DFT results

Compound & Case & Method & Remark & Stable defect charge state q from VBM to CBM of Si [e] \\
\hline
a regular Hf atom (as a self-trapping site) near the interface of HfO2/SiO2 on Si(001) (model 2) & 0.5 Å into the amorphous SiO2 from interface 2, the first interface of SiO2 with HfO2, at a site bonded to 5 O & HSE06 hybrid DFT & one site in one model; shallow levels aren't counted & 0.00 \\
H interstitial near the Si3N4–Si(111) interface & on the a-Si3N4 side, 0.9 Å from interface 1, bonds to N: 1 at charge +1, 1 at charge -1 & TASK & one site in one model; shallow levels aren't counted & 1 \\
interstitial O near the interface of HfO2 on Si(001) & 0.6 Å into the Si from interface 2, the lower (001) face of Si against HfO2, bonded to 2 Si at charge 0, bonded to 1 Hf + 1 Si at charge -2 & HISS & one site in one model; shallow levels aren't counted & 0.00 \\
interstitial O near the interface of Si4O5N2 on Si(001) & 2.3 Å into the Si from interface 1, bonded to 2 Si at charge 0 & TASK & one site in one model; shallow levels aren't counted & 0.00 \\
Sb_Si at a Si dangling-bond site backed by three Si atoms near the Si(001)/Al2O3 interface & 0.9 Å inside the Si from interface 1, where its top (001) surface meets Al2O3 & HISS & one site in one model; shallow levels aren't counted & 0.00 \\
O interstitial near the SiO2–Si(111) interface & Δz = 0.6 Å into Si from interface 1, 2 Si bonded in the 0 state, 2 Si in the -2 state & TASK & one site in one model; shallow levels aren't counted & 0.00 \\
O_i near the interfaces of Hf0.5Zr0.5O2 with a SiO2 interlayer on Si(001) & 0.2 Å into the amorphous SiO2 from interface 3, the second interface of SiO2 with Hf0.5Zr0.5O2, bonded to 1 Hf + 2 Si at charge -2 & HISS & one site in one model; shallow levels aren't counted & -2 \\